DFT results

HSE06-D3(BJ)//r2SCAN+rVV10 run on Cl-terminated Si₀.₅Ge₀.₅(100)-(2×1) with one Cl per dimer atom, etch step (*Ge)SiCl3 → *GeCl + SiCl2(g) (SiCl2 leaving; once the site has reacted with 2 Cl2), at the Si that starts bonded to Cl at 2.07, Cl at 2.07, Cl at 2.08, Cl at 2.69 and Ge at 2.55 Å, whose 2.07 Å bond breaks, whose 2.55 Å bond breaks, 1.22 nm² cell (remark: not checked against measurements; includes the strain of a crowded layer; one random arrangement of the alloy; other bonds change too) finished: reaction energy (to the separated products, at the best site found) = 1.28 eV
harmonic transition-state theory on r2SCAN+rVV10//rev-vdW-DF2 run on reaction cyclo[C(CH(CH)(CH2))CCHC(CH3)(O)CCH]* → CH3C(O)CCHC(CCH)CH(CH)CH2* on Ru(10-15) (remark: the same calculation in rev-vdW-DF2 missed its lab check on barriers) finished: log10 of the forward rate constant in s⁻¹ at 200 °C = 2.4, log10 of the forward rate constant in s⁻¹ at 300 °C = 4.4, log10 of the forward rate constant in s⁻¹ at 400 °C = 5.9, lg(k_rev/s⁻¹) at 300 °C = -1.0
HSE06 hybrid DFT run on m-hafnium oxide, F–C complex (Fᵢ–C_O), charge 0, spin 1/2, on the O site with 3 Hf at a mean 2.08 Å, about C1 symmetry, nucleus: O with 4 Hf at 2.10 to 2.26 Å, 2.72 Å from the atom with the most spin (remark: a lower, rearranged state exists) finished: PAW-sphere p spin population of the atom = 0.015 electrons
DD-RSH-CAM run on fluorite ceria, Y on the Ce site (YCe) finished: Y–O nearest-neighbour bond length for charge +3 = 2.18 Å, distance of the Y atom from the lattice site, charge +3 = 0.40 Å, Y–O nearest-neighbour bond length for charge +2 = 2.19 Å, distance of the Y atom from the lattice site, charge +2 = 0.36 Å, Y–O nearest-neighbour bond length for charge +1 = 2.25 Å, distance of the Y atom from the lattice site, charge +1 = 0.26 Å